DFT results

an As dangling bond (back-bonds to one As, one Ga and one In) near Al2O3 on In0.5Ga0.5As(001) with an As-terminated surface (0.9 Å deep in In0.5Ga0.5As, interface 1, top As-terminated In0.5Ga0.5As(001)/Al2O3 interface) was studied in HSE06 (remark: one site in one model; the carrier is trapped on other atoms nearby; this method failed its lab check on Si and SiC), where its vertical level above valence band of In0.5Ga0.5As (charge 0 to -1) equals 0.70 eV, its relaxation energy after the vertical transition (charge 0 to -1) equals 0.55 eV, its vertical level above valence band of In0.5Ga0.5As (charge -1 to 0) equals -0.29 eV, its relaxation energy after the vertical transition (charge -1 to 0) equals 0.43 eV and its mass-weighted displacement ΔQ between the charge states (0/-1) equals 6.4 amu^½ Å.